{"compound": "monoclinic GaAsP₂S₆", "space_group": "P2₁", "method": "DFT-LDA", "hole mass (harmonic mean over directions) [m_e]": 0.654}